Formula & Space group & Theory & Remark & net magnetization [μB/atom] \\
\hline
ZnGe$_2$As$_2$ & I4$_1$/amd, #141 & r²SCAN & - & 0.0 \\
Ti$_2$RePd & Fm$\bar{3}$m, #225 & GGA-PBE & - & 0.0 \\
PdPtCu & R3m, #160 & r²SCAN & - & 0.0 \\
PbFCl-type yttrium oxide chloride & - & GGA-PBE & - & 0.0 \\
CaY$_3$H$_6$ & R$\bar{3}$m, #166 & r²SCAN & - & 0.0 \\
Li2Ni3S4 & Fmmm & GGA-PBE & - & 0.0 \\
Mg$_2$ZrI$_6$ & P2$_1$/m, #11 & r²SCAN+rVV10 & - & 0.0 \\
NaTi2O4 & Imma & r²SCAN & the magnetic order is undecided & 0.1 \\